Computed values

NaSr2As2H (P3m1)
functional: r²SCAN
net moment: 0.00 μB per atom

AuCaIn (F$\bar{4}$3m, No. 216)
functional: GGA-PBE
net moment: 0.00 μB per atom

NbSeTe (P3m1, No. 156)
functional: r²SCAN
remark: the magnetic order is undecided
net moment: 0.00 μB per atom

CClSc$_2$ (P6$_3$/mmc, No. 194)
functional: r²SCAN+rVV10
net moment: 0.00 μB per atom

TiW2Al8 (C2/m)
functional: GGA-PBE
net moment: 0.00 μB per atom

Br$_2$Cl$_2$IIn (C2/m, No. 12)
functional: rev-vdW-DF2
net moment: 0.00 μB per atom

cinnabar-type HgSe (P3$_2$21, No. 154)
functional: r²SCAN+D4
net moment: 0.00 μB per atom

Li4Sr3Ge2Sb2 (Immm)
functional: GGA-PBE
net moment: 0.00 μB per atom